1. PbHgF4 [R-3m], temperature: 300: PET-OMAD, anharmonic (SCPH) (on a structure that the potential relaxed and DFT didn't) static ω<sub>min</sub> in the supercell (SCPH, ML potential, T = 300 K) -17 cm⁻¹, static-limit frequency of the lowest-lying mode that doubles the unit cell, from SCPH at 300 K with a machine-learned force field -17 cm⁻¹, static ω(Γ) of the lowest optical mode, if IR-active, at T = 300 K (SCPH, MLIP) 47 cm⁻¹, degree of anharmonicity σ at 300 K from SCPH with a machine-learning potential 0.49
2. BaAlH5 [Pna21]: DFT-r2SCAN optical dielectric constant 4.33, lowest optical phonon frequency at Γ 55 cm⁻¹, highest Γ-point phonon frequency including LO–TO splitting 1750 cm⁻¹
3. chalcopyrite CuGaS2 [I-42d], carriers: electrons: a model fitted to full electron-phonon transport (PBEsol, on bands fitted to HSE06's) maximum n-type power factor (direction-averaged, from a model fitted to full matrix elements) 8.9 μW/(cm K²)
4. PbGeO3 [R-3]: r2SCAN+rVV10 formation energy -1.69 eV/atom